We ran optB88-vdW on rev-vdW-DF2 geometries on an ordered monolayer of the phosphonic acid C10H6F17O3P (R-PO(OH)2 → RPO3* + H2, R = 1H,1H,2H,2H-perfluorodecyl) on clean Cu(111) single-crystal surface (3.64 molecules/nm², 2 per cell) (remark: not checked against measurements) and found that its reaction energy per molecule (from the uncoated surface and the gas, negative if favourable) is -1.91 eV.

When an ordered monolayer of the alcohol C10H5F17O (R-OH → RO* + H*, R = 1H,1H,2H,2H-perfluorodecyl, H* on a surface anion) on bare α-Al2O3(0001) (3.41 molecules per nm², 2 per cell) is calculated with optB88-vdW on rev-vdW-DF2 geometries (remark: not checked against measurements), the reaction energy per molecule (from the uncoated surface and the gas, negative if favourable) is -3.04 eV.